Computed values

- CsRbO (space group F-43m, no. 216), ε_biax = -1.5% in the (001) plane: r2SCAN energy relative to the unstrained structure 3.170 meV/atom, average in-plane normal stress (+ tensile, − compressive) -1.132 GPa